band alignment (HSE06, as a correction to r²SCAN) run on silver bismuth tungstate in C2/m, (110)-oriented surface (remark: about 1.0 eV less on a face of like energy) finished: valence-band discontinuity ΔE_v seen by holes from InP (HSE06 hybrid functional) = 1.81 eV